Within rev-vdW-DF2, Al(CH3)3 adsorbed on Mo(110) (remark: some starts fell apart, so it may be short-lived) is found to have a shortest adsorbate-to-substrate Al–Mo bond distance of 2.69 Å, a shortest adsorbate-to-substrate C–Mo bond distance of 2.58 Å and a d_max(Al-C) within the adsorbate of 2.02 Å.